DFT results

When Ta2NbGaB4 in P3m1 is calculated with DFT (r2SCAN), the net spin moment is 0.00 μB per atom.